First-principles data

Within rVV10, the (10-10) surface of IrPd3 in P-3m1 (7.0 Å film) is found to have an E_vac − E_F of 5.5 eV.
Within r2SCAN, a neutral vacancy on the silicon sublattice (V_Si) (site 8 of 8) in monoclinic ordered Hf0.125Ti0.875Si in Pm, #6 (supercell size: 32 atoms) is found to have an electronic DOS in a window of about ±0.4 eV centered on the Fermi energy of 0.492 states/eV per atom.
Within PBEsol, trigonal TaCo2Cu in P3m1, #156 is found to have an E_f of 0.3 eV/atom.
The (001) facet of tetragonal TaNb2C3 in I4/mmm, #139 (film 6.7 angstroms in thickness) was studied in PBE, where its E_vac − E_F equals 3.4 eV.
Within PBEsol, the (110) facet of cubic AgPb in Pm-3m, #221 (film 10.3 angstroms in thickness) is found to have an electronic DOS in a window of about ±0.2 eV centered on the Fermi energy of 0.513 states/eV per atom.
The (10-10) facet of trigonal Mo3CrN4 in P-3m1, #164 (film 12.3 angstroms in thickness) was studied in LDA (remark: doubtful), where its electronic DOS in a window of about ±0.2 eV centered on the Fermi energy equals 0.613 states/eV per atom.
Within PBE, a neutral vacancy on the silicon sublattice (V_Si) in orthorhombic tridymite (SiO2) in C222_1, #20 (supercell size: 36 atoms) is found to have a cell spin magnetic moment of 2 μ_B and a largest local spin magnetic moment μ_spin of 0.869 μ_B.
The (100) surface of WMoSi4 in C2/m (3.9 Å film) was studied in PBEsol (remark: doubtful: it includes the strain energy of another functional's geometry), where its E_surf equals 2.6 J m-2.